DFT results

| compound | symmetry | system | method | remark | result | expt. |
|---|---|---|---|---|---|---|
| CaGeO3 perovskite | Pnma | - | r2SCANh | - | calculated largest spacing between adjacent energy levels near the Fermi level 3.824 eV; calculated HOMO-LUMO gap 3.824 eV | - |
| La2 O7 Sn2 | Fd-3m, No. 227 | Rh_Sn, substituted fraction x = 1/8 | DFT (PBEsol) | doubtful | calculated largest spacing between adjacent energy levels near the Fermi level 1.686 eV | undoped La2 O7 Sn2 (cubic, Fd-3m): optical gap 3.93 eV (hydrothermal powder, 13 nm crystallites, from absorption edge, UV-vis diffuse reflectance) |